First-principles data

HSE06 run on P on Si's site with added H near the interface of SiO2 on the polar faces of 4H-SiC, 5.8 Å into the 4H-SiC from interface 1, the Si face, (0001), of 4H-SiC against SiO2 (remark: one site in one model; shallow levels aren't counted; the passivant doesn't stay bonded at the defect) finished: stable charge with the Fermi level at the VBM of 4H-SiC = 2 e, stable charge with the Fermi level at the CBM of 4H-SiC = 0.00 e